Simulation summary

| compound | system | functional | remark | result |
|---|---|---|---|---|
| interstitial-type O defect near the boundary of non-crystalline HfO2 on non-crystalline InGa3Zn2O8 | inside the amorphous HfO2 film, 4.1 Å off interface 2, 0 state bonded to 2 hafnium and 1 oxygen, -2 state bonded to 5 hafnium | HSE06 | one site in one model; its depth differs with its charge; this method missed its lab check | Fermi contact coupling of 17O at the atom carrying the most spin, charge state -1 -64.3 MHz |
| V_Si decorated with H near the a-SiO2/a-InGaZnO4 interface | 1.8 angstroms inside the SiO2 (amorphous) from interface 1 | HSE06 | one site in one model; a broken-symmetry spin state; this method missed its lab check | Fermi contact coupling of 17O at the atom carrying the most spin, charge state +2 -76.4 MHz |
| near-interface O interstitial in the m-HfO2(001)/a-SiO2 stack | 2.2 Å into the monoclinic HfO2 from interface 1, bonded to 2 Hf + 1 O at charge +2, bonded to 2 Hf + 1 Si at charge -2 | HSE06 | one site in one model; its depth differs with its charge; this method missed its lab check | Fermi contact coupling of 17O at the atom carrying the most spin, charge state +2 -42.6 MHz |
| interstitially incorporated O close to where the SiO2 film meets the 4H-SiC(11-20) substrate | 0.8 Å from interface 1 in a-SiO2, bonded to 2 Si for q = +1 and to 2 Si for q = -2 | HSE06 | one site in one model; the defect moves or rebonds away from this site; a charge may be bound only by the small cell; this method missed its lab check | Fermi contact coupling of 17O at the atom carrying the most spin, charge state +1 -37.8 MHz |
| Zn_Al point defect close to the interface of amorphous Al2O3 on amorphous InGa3Zn2O8 | 4-coordinated site (all O) in amorphous Al2O3, 0.2 Å away from interface 2 | HSE06 | one site in one model; this method missed its lab check | Fermi contact coupling of 17O at the atom carrying the most spin, charge state 0 -80.8 MHz |
| interstitial-type O defect near the boundary of non-crystalline HfO2 on non-crystalline InGaZn4O7 | in a-InGaZn4O7, 0.1 Å from interface 2, bonded to 2 O when q = +2 and to 1 Ga + 1 Hf + 1 Zn when q = -2 | HSE06 | one site in one model; this method missed its lab check | Fermi contact coupling of 17O at the atom carrying the most spin, charge state +1 -48.2 MHz |
| interstitial-type O defect near the boundary of non-crystalline Al2O3 on non-crystalline InGaZnO4 | 5.0 Å from interface 2 in a-Al2O3, bonded to 1 O for q = +2 and to 3 Al for q = -2 | HSE06 | one site in one model; its depth differs with its charge; this method missed its lab check | Fermi contact coupling of 17O at the atom carrying the most spin, charge state -1 -71.3 MHz |
| interstitial O near the interface of monoclinic ZrO2(001) on amorphous SiO2 | 3.6 Å into the monoclinic ZrO2 from interface 1, bonded to 1 O + 3 Zr at charge +2, bonded to 3 Zr at charge -2 | HSE06 | one site in one model; its depth differs with its charge; this method missed its lab check | Fermi contact coupling of 17O at the atom carrying the most spin, charge state +1 -51.8 MHz |